{"formula": "SiCl2SiCl3 adsorbed on the Si-terminated TiSi(210) surface (b < c < a)", "xc": "rev-vdW-DF2", "shortest bond from adsorbate Cl to surface Ti [Å]": 2.61, "shortest bond from adsorbate Si to surface Ti [Å]": 2.44, "longest Cl-Si bond length within the adsorbate [Å]": 2.25, "Si-Si bond length within the adsorbate [Å]": 2.40}
{"formula": "adsorbed TaCl5 on the O-terminated TiN(111) surface, where O fully occupies the next N layer and every third O carries one H", "case": "coverage 1.08 per nm², intact", "xc": "rev-vdW-DF2", "remark": "an idealized termination; a bond of the surface opens", "shortest bond from adsorbate Cl to surface Ti [Å]": 2.40}
{"formula": "AlMe2Cl adsorbed on bare rutile TiO2(110)", "case": "coverage 0.87 per nm², intact", "xc": "r²SCAN+rVV10", "shortest bond from adsorbate Cl to surface Ti [Å]": 2.46, "shortest bond from adsorbate Al to surface O [Å]": 1.85, "largest change in Al-Cl bond length on adsorption [Å]": 0.245, "largest change in Al-C bond length on adsorption [Å]": 0.011}
{"formula": "GeCl4/C54-TiSi2(001), clean surface", "case": "coverage 0.64 per nm², reacted: split into Ge (on Si) and 4 × Cl (on Ti), 4 Ge-Cl bonds opened", "xc": "optB88-vdW", "remark": "the thin slab distorts; the surface is metastable, as it has a lower form", "shortest bond from adsorbate Cl to surface Ti [Å]": 2.26}
{"formula": "Cl adatom on clean TiC(100)", "case": "coverage 0.82 per nm²", "xc": "vdW-DF2", "shortest bond from adsorbate Cl to surface Ti [Å]": 2.36}
{"formula": "adsorbed SiCl2 on Si/Ti-terminated Ti5Si3(0001)", "xc": "rev-vdW-DF2", "remark": "the program warned about an electronic state; some starts fell apart, so it may be short-lived", "shortest bond from adsorbate Cl to surface Ti [Å]": 2.50, "shortest bond from adsorbate Si to surface Ti [Å]": 2.42, "Cl-Si bond length within the adsorbate [Å]": 2.23}
{"formula": "adsorbed BCl3 on bare Ti(0001)", "case": "coverage 0.84 per nm², intact", "xc": "r²SCAN+rVV10", "remark": "the slab's magnetism is unchecked; the slab's magnetism is probably much exaggerated; at best metastable, as a reacted form is lower in r2SCAN+rVV10", "shortest bond from adsorbate Cl to surface Ti [Å]": 2.50, "shortest bond from adsorbate B to surface Ti [Å]": 2.49, "largest change in B-Cl bond length on adsorption [Å]": 0.144}